Computed values

| Compound | Space group | System | Functional | Mean atomic volume [A^3/atom] |
|---|---|---|---|---|
| BaSrHf2O6 | Imm2 | at 20 GPa | PBEsol | 12.6 |